Calculated properties

NiCoLi$_2$O$_4$ (space group #12) | PBEsol | magnetization M: 0.12 μB per atom
MnBiF$_6$ (space group #67) | PBE+U | magnetization M: 0.00 μB per atom
NiFe$_2$ (space group #164) | r2SCAN | magnetization M: 2.11 μB per atom
MoCo2 (space group Fd-3m), -1.2% biaxial strain in the (001) plane | rev-vdW-DF2 | magnetization M: 0.32 μB per atom